{"formula": "gas-phase DEA reaction SiHFCl + e⁻ → SiHF⁻ + Cl", "xc": "r2SCAN-D4//ωB97X-D3(BJ)", "remark": "not checked against measurements", "thermodynamic threshold (T = 0 K) [eV]": 2.78}
{"formula": "gas-phase dissociative electron attachment e⁻ + Ge(OH)(hfac) → Ge(hfac) + OH⁻", "case": "hfac: hexafluoroacetylacetonato", "xc": "ωB97M-V//ωB97X-D3(BJ)", "remark": "not checked against measurements", "thermodynamic threshold (T = 0 K) [eV]": 2.10}